Calculated properties

Fr2Li3Br5 (space group C2/m) / PET-MAD-S 1.6+D3(BJ) (machine-learned potential) / bulk modulus 17 GPa
As₄Ga₆InSb₃ (space group Cm) / MACE-MPA-0 (machine-learned potential) / bulk modulus 49 GPa
Sc2InAlN4 (space group Pm) / HSE / theoretical smallest direct gap 3.169 eV
Cs₂P₂Sn (space group Ibam) / GGA-PBEsol (remark: without LO-TO splitting) / highest zone-center phonon 323 cm-1